## rhombohedral BiFeO3 (space group R3c, no. 161), +1% strain applied along the [0001] axis
GGA-PBEsol results
largest spin moment on one atom: 3.620 μB
energy relative to the unstrained cell: 0.330 meV/atom
uniaxial stress, positive in tension: 1.206 GPa
lab value: unstrained BiFeO3 (R3c): ordered moment = 3.8 μB (for Fe, approximate)